Relaxed structures from a DFT study of Cl on As's site in Ga7AlAs8 (F-43m)

They can include metastable forms and reference structures, such as a clean host or a free molecule. Learned potentials proposed many of the starting structures, and made any amorphous part.

A periodic cell (Al4As31ClGa28, charge +2), relaxed in r2SCAN with forces of up to 0.13 eV/Å left:
64
Lattice="0 11.3396 0 -11.3396 0 0 0 0 11.3396" pbc="T T T"
As -7.114 1.412 1.404
As -1.405 1.424 1.414
As -9.921 4.226 1.409
As -4.211 4.312 1.381
As -7.029 7.125 1.384
As -1.405 7.102 1.404
As -9.915 9.934 1.414
As -4.236 9.933 1.404
Ga -5.43 2.644 2.62
Ga -8.68 5.895 2.639
Ga -0.014 2.844 2.843
Ga -2.804 5.701 2.837
Ga -5.638 8.534 2.836
Ga -0.006 8.527 2.82
Ga -8.495 11.323 2.844
Ga -2.811 11.331 2.82
As -9.931 1.408 4.235
As -1.425 4.254 4.245
As -4.266 7.073 4.241
As -7.085 9.912 4.245
As -4.226 1.389 4.292
As -9.949 7.113 4.292
As -1.422 9.915 4.256
Cl -7.047 4.316 4.372
Ga -2.811 2.844 5.678
Al -5.645 5.699 5.705
Ga -0.031 5.661 5.663
Ga -8.497 8.527 5.679
Ga -2.844 8.495 5.672
Ga -5.679 11.307 5.663
Al -0.012 11.328 5.684
Ga -8.662 2.679 5.859
As -7.047 1.398 7.112
As -1.414 1.42 7.089
As -4.257 4.24 7.073
As -9.941 4.293 7.114
As -7.099 7.086 7.077
As -1.413 7.094 7.085
As -9.92 9.925 7.089
As -4.244 9.926 7.085
Ga -2.829 0.005 8.505
Ga -5.646 2.842 8.521
Ga -0.009 2.823 8.517
Ga -8.497 5.693 8.521
Ga -2.837 5.679 8.487
Ga -11.334 8.509 8.505
Ga -5.659 8.503 8.489
Ga -8.517 11.33 8.516
As -9.921 1.418 9.927
As -4.25 1.411 9.928
As -7.081 4.257 9.903
As -1.417 4.265 9.906
As -9.928 7.088 9.929
As -4.24 7.099 9.909
As -7.077 9.92 9.907
As -1.411 9.928 9.913
Ga 0.001 -0.001 11.335
Ga -8.491 2.849 11.305
Ga -2.811 2.826 11.316
Ga -5.666 5.674 11.29
Al -0.006 5.673 11.333
Ga -8.513 8.524 11.318
Ga -2.823 8.515 11.327
Al -5.664 11.33 11.329

A periodic cell (Al4As31ClGa28), relaxed in r2SCAN with forces of up to 0.13 eV/Å left:
64
Lattice="0 11.3396 0 -11.3396 0 0 0 0 11.3396" pbc="T T T"
Ga -2.837 2.832 0.001
Ga -5.6 5.611 0
As -7.01 1.431 1.404
As -1.4 1.41 1.409
As -9.903 4.213 1.389
As -4.273 4.162 1.436
As -7.026 7.099 1.376
As -1.41 7.071 1.415
As -9.914 9.916 1.42
As -4.23 9.916 1.398
Ga -8.68 5.885 2.644
Ga -8.446 0.014 2.764
Ga -0.008 2.843 2.837
Ga -2.858 5.624 2.774
Ga -5.645 8.519 2.834
Ga -0.02 8.515 2.825
Ga -2.814 11.319 2.832
Ga -5.876 2.998 3.062
As -9.903 1.405 4.215
As -4.227 1.422 4.167
As -1.426 4.252 4.242
As -4.266 7.046 4.233
As -7.066 9.936 4.231
As -1.407 9.913 4.249
As -9.949 7.132 4.271
Cl -7.557 4.804 4.841
Ga -5.591 0.006 5.607
Ga -2.834 2.78 5.622
Ga -0.015 5.659 5.658
Ga -8.464 8.53 5.665
Ga -2.841 8.49 5.658
Al -11.332 11.329 5.663
Al -5.653 5.758 5.771
Ga -8.71 2.675 5.894
As -4.253 4.224 7.044
As -7.035 1.396 7.07
As -1.408 1.411 7.076
As -7.084 7.144 7.148
As -1.416 7.086 7.075
As -9.909 9.921 7.075
As -4.248 9.912 7.08
As -10.006 4.263 7.174
Ga -5.656 2.84 8.508
Ga -8.5 5.678 8.519
Ga -2.839 5.661 8.481
Ga -11.333 8.506 8.497
Ga -5.655 8.53 8.541
Ga -8.496 11.335 8.496
Ga -2.828 11.334 8.488
Ga -0.051 2.807 8.559
As -9.91 1.408 9.92
As -4.241 1.408 9.909
As -7.075 4.253 9.915
As -1.433 4.257 9.925
As -9.924 7.087 9.928
As -4.239 7.078 9.915
As -7.072 9.945 9.923
As -1.41 9.92 9.914
Al -5.658 0.001 11.338
Ga -8.441 2.781 11.327
Al -0.003 5.661 11.331
Ga -8.502 8.519 11.32
Ga -2.817 8.49 11.332
Ga -11.325 11.331 11.336

A periodic cell (Al4As31ClGa28, charge +1, atomic moments summing to 0.5 μB), relaxed in r2SCAN with forces of up to 0.12 eV/Å left:
64
Lattice="0 11.3396 0 -11.3396 0 0 0 0 11.3396" pbc="T T T"
As -7.097 1.407 1.385
As -1.409 1.422 1.414
As -9.931 4.24 1.386
As -4.224 4.282 1.384
As -7.056 7.113 1.385
As -1.413 7.096 1.409
As -9.917 9.93 1.415
As -4.242 9.925 1.409
Ga -5.51 2.692 2.682
Ga -8.644 5.825 2.685
Ga -0.006 2.847 2.826
Ga -2.822 5.683 2.828
Ga -5.656 8.517 2.828
Ga -0.011 8.52 2.825
Ga -8.49 11.333 2.826
Ga -2.818 11.327 2.825
As -9.927 1.412 4.229
As -1.414 4.259 4.241
As -4.263 7.076 4.24
As -7.079 9.925 4.241
As -1.416 9.922 4.248
As -4.223 1.406 4.259
As -9.933 7.114 4.259
Cl -7.029 4.32 4.468
Ga -2.813 2.842 5.664
Al -5.624 5.716 5.738
Ga -0.015 5.68 5.653
Ga -8.497 8.525 5.663
Ga -2.839 8.5 5.668
Ga -5.659 11.325 5.652
Al -0.009 11.329 5.674
Ga -8.687 2.653 5.886
As -7.046 1.392 7.109
As -1.41 1.421 7.081
As -4.245 4.243 7.076
As -9.947 4.293 7.11
As -7.097 7.095 7.077
As -1.415 7.092 7.079
As -9.917 9.928 7.081
As -4.247 9.924 7.079
Ga -2.832 0.006 8.498
Ga -5.647 2.841 8.514
Ga -0.013 2.83 8.515
Ga -8.498 5.692 8.514
Ga -2.833 5.674 8.495
Ga -11.333 8.507 8.498
Ga -5.664 8.505 8.495
Ga -8.509 11.326 8.515
As -9.919 1.42 9.914
As -4.247 1.416 9.925
As -7.08 4.259 9.905
As -1.411 4.266 9.909
As -9.923 7.093 9.925
As -4.244 7.095 9.907
As -7.073 9.926 9.908
As -1.409 9.93 9.912
Ga -11.334 0.004 11.336
Ga -8.495 2.843 11.306
Ga -2.815 2.83 11.322
Ga -5.664 5.674 11.307
Al -0.011 5.68 11.327
Ga -8.509 8.523 11.323
Ga -2.827 8.512 11.327
Al -5.658 11.326 11.326

A periodic cell (Al4As31ClGa28, charge +2), relaxed in r2SCAN:
64
Lattice="0 11.3396 0 -11.3396 0 0 0 0 11.3396" pbc="T T T"
Ga -8.497 2.845 0.012
Al -0.012 5.645 0.005
Ga -5.679 5.66 0.013
Al -5.698 11.328 0.004
Ga -2.98 8.358 0.144
Ga -11.177 0.163 0.156
As -7.086 1.42 1.416
As -1.448 1.431 1.432
As -4.257 4.249 1.42
As -9.922 4.255 1.417
As -7.09 7.084 1.418
As -1.394 7.074 1.434
As -9.91 9.894 1.433
As -4.265 9.946 1.432
Ga -8.495 0.017 2.843
Ga -11.324 2.845 2.843
Ga -5.676 2.837 2.836
Ga -8.504 5.666 2.835
Ga -2.854 5.663 2.846
Ga -5.678 8.488 2.845
Ga -0.006 8.508 2.856
Ga -2.833 11.335 2.855
As -4.253 1.419 4.249
As -7.088 4.254 4.248
As -9.923 1.417 4.255
As -1.419 4.253 4.25
As -9.923 7.086 4.25
As -4.265 7.077 4.26
As -7.087 9.923 4.252
As -1.419 9.922 4.253
Ga -2.838 8.503 5.64
Al -0.003 11.337 5.648
Ga -5.677 0.013 5.658
Ga -8.501 2.839 5.658
Ga -2.847 2.844 5.661
Ga -11.33 5.663 5.659
Al -5.681 5.661 5.673
Ga -8.498 8.494 5.661
As -7.085 1.424 7.081
As -1.382 1.435 7.072
As -9.916 4.257 7.08
As -4.253 4.255 7.085
As -7.088 7.089 7.085
As -1.449 7.072 7.073
As -4.269 9.892 7.072
As -9.908 9.957 7.074
Ga -2.996 0.166 8.342
Ga -11.184 8.351 8.351
Ga -8.475 0.001 8.501
Ga -5.673 2.845 8.493
Ga 0 2.869 8.501
Ga -2.834 5.647 8.507
Ga -8.496 5.667 8.494
Ga -5.695 8.507 8.507
As -9.908 1.434 9.884
As -7.087 4.253 9.921
As -1.421 4.251 9.923
As -4.269 7.073 9.895
As -7.091 9.92 9.923
Cl -1.444 9.883 9.934
As -4.276 1.422 9.958
As -9.918 7.066 9.957
Ga -2.838 2.855 11.334
Ga -8.487 8.503 11.335

A periodic cell (Al4As31ClGa28), relaxed in r2SCAN with forces of up to 0.12 eV/Å left:
64
Lattice="0 11.3396 0 -11.3396 0 0 0 0 11.3396" pbc="T T T"
Ga -5.676 5.649 0.01
Ga -11.257 0.066 0.09
Ga -2.987 8.342 0.143
As -7.09 1.409 1.414
As -1.42 1.434 1.406
As -9.917 4.241 1.412
As -4.239 4.247 1.406
As -7.076 7.088 1.406
As -1.386 7.065 1.428
As -9.892 9.902 1.407
As -4.262 9.943 1.429
Ga -2.826 0.012 2.837
Ga -11.336 2.824 2.842
Ga -5.663 2.825 2.822
Ga -8.502 5.667 2.823
Ga -2.846 5.652 2.843
Ga -11.319 8.503 2.838
Ga -5.675 8.484 2.845
Ga -8.508 11.331 2.843
As -9.918 1.412 4.248
As -7.074 4.254 4.234
As -1.402 4.258 4.234
As -7.071 9.927 4.235
As -1.4 9.931 4.229
As -4.253 1.412 4.254
As -9.918 7.076 4.253
As -4.25 7.076 4.25
Ga -2.818 8.506 5.628
Ga -8.494 2.835 5.651
Ga -2.834 2.834 5.656
Al -5.668 5.66 5.67
Ga -0.001 5.651 5.672
Ga -8.493 8.493 5.656
Al -11.333 11.335 5.655
Ga -5.676 11.327 5.671
As -7.073 1.425 7.072
As -1.397 1.419 7.071
As -4.248 4.238 7.079
As -9.905 4.253 7.072
As -7.092 7.076 7.079
As -1.42 7.092 7.062
As -9.907 9.933 7.069
As -4.24 9.901 7.059
Ga -2.934 0.071 8.426
Ga -11.256 8.407 8.43
Ga -8.488 0.004 8.486
Ga -11.327 2.838 8.487
Ga -5.672 2.825 8.507
Ga -8.508 5.654 8.507
Ga -2.823 5.654 8.478
Ga -5.679 8.503 8.479
As -9.906 1.423 9.897
As -4.254 1.423 9.939
As -7.071 4.259 9.906
As -1.4 4.257 9.896
As -9.907 7.077 9.937
As -4.268 7.061 9.883
As -7.072 9.929 9.897
Cl -1.483 9.865 9.975
Ga -8.492 2.836 11.337
Ga -2.817 2.855 11.316
Al -11.329 5.647 11.331
Ga -8.47 8.506 11.316
Al -5.682 11.338 11.334

A periodic cell (Al4As31ClGa28, charge +1, atomic moments summing to 0.5 μB), relaxed in r2SCAN:
64
Lattice="0 11.3396 0 -11.3396 0 0 0 0 11.3396" pbc="T T T"
Ga -8.495 2.842 0.002
Ga -5.679 5.658 0.007
Ga -11.224 0.109 0.126
Ga -2.977 8.362 0.14
As -7.09 1.415 1.412
As -1.433 1.434 1.42
As -9.923 4.248 1.412
As -4.251 4.25 1.409
As -7.087 7.086 1.41
As -1.392 7.068 1.423
As -9.901 9.901 1.423
As -4.269 9.945 1.426
Ga -8.502 0.007 2.841
Ga -2.829 0.002 2.84
Ga -11.331 2.835 2.841
Ga -5.671 2.833 2.827
Ga -8.504 5.665 2.827
Ga -2.85 5.659 2.84
Ga -11.336 8.506 2.84
Ga -5.678 8.487 2.841
As -4.253 1.414 4.246
As -7.085 4.252 4.242
As -1.41 4.258 4.238
As -9.923 7.083 4.246
As -7.081 9.924 4.238
As -1.413 9.924 4.241
As -9.923 1.414 4.251
As -4.261 7.075 4.252
Ga -2.834 8.504 5.633
Ga -5.68 0.001 5.658
Ga -8.501 2.834 5.657
Ga -2.84 2.842 5.652
Ga -11.335 5.658 5.66
Al -5.676 5.659 5.669
Ga -8.496 8.495 5.653
Al -0.002 11.336 5.65
As -7.083 1.418 7.077
As -1.398 1.425 7.067
As -4.252 4.246 7.08
As -9.918 4.252 7.076
As -7.09 7.083 7.079
As -1.437 7.076 7.06
As -9.91 9.941 7.066
As -4.264 9.899 7.06
Ga -2.977 0.12 8.379
Ga -11.211 8.361 8.377
Ga -8.491 0 8.495
Ga -11.338 2.845 8.494
Ga -5.678 2.837 8.495
Ga -8.5 5.658 8.495
Ga -2.83 5.652 8.491
Ga -5.686 8.505 8.492
As -9.911 1.426 9.898
As -4.273 1.426 9.94
As -1.417 4.249 9.909
As -7.08 4.257 9.912
As -9.908 7.064 9.941
As -4.264 7.072 9.892
As -7.085 9.922 9.909
Cl -1.479 9.877 9.959
Ga -2.834 2.848 11.325
Al -0.002 5.644 11.331
Ga -8.485 8.504 11.324
Al -5.693 11.335 11.333

A periodic cell (Al4As31ClGa28, charge +2), relaxed in r2SCAN with forces of up to 0.13 eV/Å left:
64
Lattice="0 11.3396 0 -11.3396 0 0 0 0 11.3396" pbc="T T T"
Ga -8.497 2.838 0.013
Al -0.017 5.635 0.006
Ga -5.68 5.656 0.012
Al -5.699 11.318 0.007
Ga -2.947 8.388 0.1
Ga -11.157 0.178 0.184
As -7.089 1.411 1.417
As -1.454 1.424 1.438
As -9.923 4.247 1.417
As -4.258 4.242 1.417
As -7.095 7.078 1.417
As -1.402 7.073 1.423
As -9.91 9.882 1.437
As -4.262 9.932 1.424
Ga -8.498 0.01 2.844
Ga -11.326 2.838 2.843
Ga -5.677 2.831 2.835
Ga -8.504 5.658 2.836
Ga -2.856 5.661 2.839
Ga -5.675 8.48 2.839
Ga -0.01 8.494 2.854
Ga -2.843 11.323 2.855
As -7.091 4.244 4.248
As -1.423 4.245 4.246
As -9.923 7.078 4.25
As -7.091 9.912 4.246
As -1.42 9.914 4.249
As -9.929 1.407 4.256
As -4.259 1.411 4.25
As -4.267 7.068 4.26
Ga -2.839 8.497 5.635
Al -0.009 11.325 5.648
Ga -5.684 0.002 5.654
Ga -8.506 2.831 5.658
Ga -2.851 2.837 5.66
Ga -11.333 5.651 5.653
Al -5.683 5.651 5.672
Ga -8.497 8.485 5.661
As -7.089 1.415 7.078
As -1.388 1.422 7.074
As -9.922 4.246 7.08
As -4.258 4.244 7.086
As -7.089 7.077 7.086
As -1.455 7.058 7.065
As -9.912 9.947 7.075
As -4.276 9.882 7.066
Ga -3.012 0.159 8.338
Ga -11.174 8.318 8.331
Ga -5.68 2.835 8.493
Ga -0.004 2.855 8.501
Ga -2.84 5.639 8.507
Ga -8.499 5.655 8.492
Ga -5.694 8.496 8.506
Ga -8.475 11.33 8.501
As -9.908 1.424 9.882
As -7.089 4.246 9.921
As -1.423 4.242 9.92
As -4.27 7.064 9.896
As -7.09 9.911 9.921
As -4.282 1.415 9.958
As -9.92 7.053 9.957
Cl -1.507 9.848 9.972
Ga -2.839 2.846 11.332
Ga -8.489 8.497 11.331

A periodic cell (Al4As31ClGa28), relaxed in r2SCAN:
64
Lattice="0 11.3396 0 -11.3396 0 0 0 0 11.3396" pbc="T T T"
Ga -5.767 5.657 0.001
Ga -2.911 2.922 0.06
Ga -3.039 8.178 0.172
As -10.138 10.04 1.18
As -7.096 1.396 1.402
As -1.47 1.483 1.415
As -9.914 4.231 1.415
As -7.139 7.133 1.398
As -4.232 9.927 1.379
As -4.32 4.321 1.464
As -1.405 6.985 1.476
Ga -11.332 8.562 2.745
Ga -8.59 11.307 2.728
Ga -2.817 0.006 2.826
Ga -11.331 2.809 2.824
Ga -5.687 2.812 2.833
Ga -8.505 5.673 2.815
Ga -5.672 8.501 2.823
Ga -2.86 5.66 2.91
As -9.928 1.376 4.234
As -4.26 1.394 4.247
As -1.428 4.196 4.232
As -7.088 4.254 4.232
As -9.931 7.119 4.186
As -7.084 9.938 4.221
As -1.413 9.916 4.231
As -4.258 7.126 4.29
Ga -8.496 2.811 5.622
Ga -11.331 5.641 5.556
Ga -8.492 8.5 5.626
Ga -2.843 2.806 5.668
Al -5.675 5.67 5.653
Ga -2.837 8.566 5.716
Ga -5.588 11.296 5.734
Al -0.019 11.328 5.661
As -9.869 4.305 7.006
As -1.439 6.978 6.988
As -7.085 1.392 7.055
As -1.369 1.452 7.071
As -4.272 4.229 7.059
As -7.049 7.121 7.061
As -9.931 9.905 7.08
As -4.038 10.041 7.277
Ga -11.13 8.152 8.284
Ga -11.269 2.904 8.418
Ga -5.664 2.796 8.478
Ga -8.414 5.643 8.463
Ga -2.834 5.611 8.492
Ga -5.607 8.564 8.456
Ga -8.5 11.338 8.497
Ga -2.359 0.249 8.985
As -9.913 1.46 9.859
As -7.081 4.196 9.9
As -1.42 4.22 9.906
As -9.842 6.969 9.93
As -4.342 6.986 9.879
Cl -1.405 8.951 9.89
As -7.082 9.918 9.898
As -4.261 1.472 9.967
Ga -0.433 0.237 10.907
Al -5.677 0.002 11.308
Ga -8.508 2.816 11.33
Al -0.012 5.611 11.323
Ga -8.57 8.568 11.313

A periodic cell (Al4As31ClGa28), relaxed in r2SCAN with forces of up to 0.21 eV/Å left:
64
Lattice="0 11.3396 0 -11.3396 0 0 0 0 11.3396" pbc="T T T"
Ga -8.466 2.841 0.005
Ga -5.662 5.657 0.003
Ga -2.997 8.315 0.315
Ga -11.106 0.21 0.359
As -7.024 1.404 1.383
As -4.235 4.192 1.37
As -9.91 4.279 1.381
As -7.127 7.081 1.372
As -1.428 1.488 1.531
As -1.382 6.996 1.515
As -9.828 9.884 1.521
As -4.329 9.92 1.523
Ga -5.655 2.828 2.832
Ga -2.843 5.571 2.848
Ga -8.493 5.659 2.826
Ga -8.397 0.006 2.86
Ga -11.306 2.913 2.868
Ga -11.335 8.497 2.892
Ga -5.746 8.466 2.854
Ga -2.829 11.318 2.891
As -9.861 1.449 4.202
As -7.077 4.242 4.248
As -4.313 6.997 4.195
As -4.254 1.419 4.28
As -1.406 4.249 4.309
As -9.897 7.063 4.273
As -7.072 9.902 4.309
As -1.411 9.908 4.287
Al -11.264 0.046 5.605
Ga -2.901 8.407 5.578
Ga -8.478 2.834 5.682
Ga -2.83 2.822 5.701
Al -5.68 5.628 5.7
Ga -11.318 5.664 5.696
Ga -8.499 8.482 5.701
Ga -5.657 11.334 5.699
As -1.35 1.412 7.042
As -1.454 7.071 7.025
As -4.238 9.857 7.025
As -9.898 9.962 7.042
As -7.067 1.414 7.114
As -9.901 4.248 7.107
As -4.244 4.232 7.12
As -7.082 7.067 7.113
Ga -0.44 8.938 8.266
Ga -2.369 10.869 8.275
Ga -11.338 2.829 8.502
Ga -8.58 5.746 8.546
Ga -2.798 5.657 8.501
Ga -5.658 8.51 8.497
Ga -8.488 11.314 8.504
Ga -5.566 2.733 8.553
As -4.031 1.183 9.809
As -10.134 7.283 9.808
As -9.917 1.399 9.933
As -1.397 4.242 9.929
As -7.065 4.251 9.905
As -4.218 7.096 9.922
As -7.07 9.913 9.927
Cl -1.468 9.959 10.904
Ga -2.825 2.75 11.268
Al -11.314 5.716 11.29
Ga -8.563 8.487 11.264
Al -5.593 11.333 11.291

A periodic cell (Al8As63ClGa56, charge +1, atomic moments summing to 0.5 μB), relaxed in r2SCAN with forces of up to 0.12 eV/Å left:
128
Lattice="-11.3396 0 11.3396 0 11.3396 11.3396 -11.3396 11.3396 0" pbc="T T T"
As -1.418 1.413 1.416
As -4.254 4.249 1.416
As -7.089 7.084 1.417
As -9.925 9.921 1.416
Ga -5.675 2.837 2.837
Ga -2.844 5.658 2.847
Ga -5.679 8.497 2.844
Ga -8.504 11.331 2.837
Ga -11.338 14.169 2.832
As -12.753 9.924 4.247
As -9.917 12.756 4.248
As -4.251 1.414 4.25
As -1.412 4.246 4.252
As -7.084 4.254 4.256
As -9.922 7.085 4.25
As -4.251 7.086 4.252
As -7.085 9.918 4.253
Al -11.336 11.333 5.647
Ga -8.501 2.838 5.665
Ga -2.844 2.842 5.664
Al -5.671 5.674 5.668
Ga -0.006 5.67 5.673
Ga -8.496 8.498 5.66
Ga -2.84 8.501 5.674
Ga -5.671 11.334 5.668
Ga -8.504 14.171 5.669
As -7.087 1.414 7.086
As -9.923 4.25 7.084
As -4.256 4.253 7.083
As -12.768 7.068 7.076
As -7.088 7.085 7.087
As -1.419 7.087 7.089
As -15.609 9.887 7.071
As -9.91 9.934 7.066
As -4.253 9.921 7.087
As -12.734 12.763 7.079
As -7.084 12.754 7.085
As -9.923 15.591 7.086
Ga -11.225 8.402 8.389
Ga -14.328 11.486 8.362
Ga -5.678 2.845 8.495
Ga -8.491 5.656 8.495
Ga -2.84 5.671 8.499
Ga -5.668 8.501 8.5
Ga -8.48 11.32 8.501
Ga -2.833 11.337 8.505
Ga -11.348 14.2 8.514
Ga -5.665 14.171 8.504
Ga -8.507 17.007 8.512
As -9.922 1.415 9.919
As -12.751 4.243 9.929
As -7.087 4.246 9.927
As -15.6 7.07 9.904
As -9.908 7.071 9.932
As -4.25 7.088 9.918
As -18.435 9.924 9.926
As -7.072 9.922 9.928
As -1.416 9.919 9.922
As -15.606 12.774 9.949
As -9.91 12.763 9.894
As -4.25 12.755 9.919
As -12.754 15.608 9.926
As -7.086 15.583 9.92
As -9.921 18.428 9.921
Cl -12.811 9.988 9.957
Ga -8.508 2.831 11.34
Al -11.34 5.654 11.334
Ga -5.667 5.671 11.331
Ga -8.48 8.499 11.326
Ga -2.834 8.506 11.34
Al -17.035 11.337 11.341
Ga -0.001 11.338 11.337
Al -5.665 11.35 11.34
Ga -14.166 14.204 11.334
Ga -8.502 14.182 11.348
Ga -2.837 14.168 11.34
Al -11.336 17.022 11.342
Ga -5.683 16.999 11.346
Ga -8.509 19.841 11.343
Ga -14.299 8.401 11.459
Ga -11.203 11.487 11.483
As -4.256 9.926 12.749
As -9.929 15.593 12.749
As -9.925 4.25 12.755
As -12.743 7.073 12.766
As -7.083 7.08 12.759
As -15.614 9.94 12.77
As -9.91 9.89 12.77
As -18.434 12.756 12.762
As -12.785 12.77 12.776
As -7.09 12.754 12.757
As -15.595 15.595 12.758
As -12.757 18.427 12.756
Ga -11.352 8.502 14.201
Ga -5.662 8.506 14.167
Ga -14.174 11.323 14.203
Ga -8.494 11.347 14.185
Ga -2.837 11.336 14.168
Ga -17.01 14.171 14.174
Ga -11.329 14.185 14.18
Ga -19.844 17 14.174
Ga -14.166 17.008 14.173
Ga -8.505 17.002 14.174
Ga -11.338 19.841 14.171
As -9.92 7.08 15.594
As -12.751 9.923 15.61
As -7.087 9.909 15.592
As -15.593 12.755 15.595
As -9.92 12.757 15.588
As -18.423 15.589 15.595
As -12.759 15.584 15.593
As -15.592 18.421 15.586
Ga -8.511 8.506 17.017
Ga -5.681 11.348 16.996
Al -11.336 11.352 17.013
Ga -14.174 14.171 17.014
Al -17.01 17.013 17.007
Ga -11.332 16.998 16.994
Ga -14.16 19.837 16.982
As -9.929 9.927 18.422
As -12.758 12.754 18.428
As -15.599 15.591 18.419
As -18.432 18.419 18.426
Ga -11.338 8.506 19.844
Ga -8.51 11.338 19.841
Ga -11.338 14.17 19.841
Ga -14.167 16.978 19.846
Ga -17.039 19.84 19.857

A periodic cell (Al8As63ClGa56, charge +2), relaxed in r2SCAN:
128
Lattice="-11.3396 0 11.3396 0 11.3396 11.3396 -11.3396 11.3396 0" pbc="T T T"
As -1.413 1.416 1.415
As -4.251 4.246 1.416
As -7.094 7.089 1.415
As -9.924 9.926 1.417
Ga -5.677 2.839 2.838
Ga -8.502 5.666 2.837
Ga -5.685 8.488 2.85
Ga -2.852 5.656 2.85
As -4.253 1.416 4.245
As -1.405 4.252 4.249
As -9.925 7.089 4.245
As -12.755 9.925 4.233
As -7.085 4.257 4.254
As -4.253 7.089 4.259
As -7.088 9.934 4.25
As -9.925 12.755 4.256
Al -11.349 11.331 5.643
Ga -8.501 2.839 5.663
Ga -2.853 2.854 5.652
Al -5.672 5.669 5.668
Ga -0.001 5.673 5.675
Ga -8.488 8.488 5.652
Ga -2.84 8.5 5.683
Ga -5.665 11.338 5.674
Ga -8.506 14.173 5.666
As -7.095 1.416 7.088
As -9.924 4.245 7.089
As -4.252 4.259 7.088
As -12.788 7.063 7.065
As -7.081 7.089 7.087
As -1.412 7.089 7.089
As -15.614 9.892 7.065
As -9.904 9.95 7.07
As -4.251 9.927 7.09
As -12.731 12.776 7.069
As -7.087 12.758 7.084
As -9.921 15.592 7.086
Ga -11.172 8.332 8.334
Ga -14.346 11.506 8.336
Ga -5.688 2.854 8.487
Ga -8.487 5.653 8.487
Ga -2.84 5.684 8.499
Ga -5.657 8.5 8.5
Ga 0 8.509 8.508
Ga -8.47 11.329 8.513
Ga -2.832 11.34 8.508
Ga -11.351 14.208 8.514
Ga -5.663 14.168 8.505
Ga -8.511 17.016 8.506
As -9.925 1.415 9.926
As -12.755 4.234 9.925
As -7.09 4.252 9.936
As -15.611 7.066 9.892
As -4.251 7.089 9.928
As -18.446 9.925 9.924
Cl -12.77 9.907 9.929
As -7.064 9.923 9.922
As -1.418 9.923 9.922
As -15.611 12.778 9.95
As -9.903 12.775 9.895
As -4.253 12.754 9.921
As -12.757 15.617 9.921
As -7.086 15.592 9.911
As -9.926 18.427 9.92
As -9.903 7.069 9.951
Al -11.347 5.642 11.333
Ga -5.664 5.673 11.339
Ga -8.467 8.511 11.329
Ga -2.831 8.509 11.339
Al -17.036 11.331 11.331
Al -5.657 11.343 11.343
Ga -0.003 11.336 11.337
Ga -19.851 14.167 11.344
Ga -14.165 14.21 11.328
Ga -2.838 14.161 11.34
Al -11.336 17.023 11.342
Ga -8.519 19.841 11.34
Ga -8.487 14.193 11.359
Ga -5.686 16.993 11.357
Ga -14.334 8.346 11.496
Ga -11.168 11.51 11.515
As -9.923 4.255 12.756
As -12.728 7.071 12.773
As -7.087 7.082 12.76
As -9.901 9.89 12.778
As -4.252 9.92 12.754
As -15.609 9.951 12.775
As -18.424 12.755 12.755
As -12.787 12.778 12.778
As -7.08 12.755 12.753
As -15.594 15.591 12.761
As -9.925 15.601 12.754
As -12.759 18.427 12.753
Ga -11.35 8.51 14.211
Ga -5.662 8.505 14.168
Ga -19.85 11.343 14.169
Ga -14.167 11.328 14.21
Ga -2.839 11.341 14.16
Ga -8.487 11.36 14.193
Ga -22.675 14.168 14.169
Ga -17.014 14.173 14.175
Ga -11.32 14.193 14.192
Ga -19.844 17.003 14.176
Ga -14.173 17.017 14.168
Ga -11.339 19.841 14.16
As -9.92 7.083 15.593
As -12.757 9.922 15.616
As -7.089 9.909 15.59
As -15.595 12.759 15.592
As -9.926 12.755 15.6
As -18.425 15.592 15.595
As -12.77 15.591 15.592
As -15.596 18.423 15.592
Ga -8.511 8.505 17.017
Al -11.336 11.343 17.023
Ga -5.689 11.356 16.99
Ga -14.174 14.167 17.017
Al -17.01 17.009 17.01
Ga -11.322 16.991 16.991
Ga -14.166 19.852 16.97
As -9.925 9.92 18.428
As -12.758 12.754 18.427
As -15.597 15.59 18.423
As -18.427 18.423 18.423
Ga -8.519 11.341 19.841
Ga -11.339 14.161 19.841
Ga -14.169 16.968 19.851
Ga -17.048 19.85 19.852
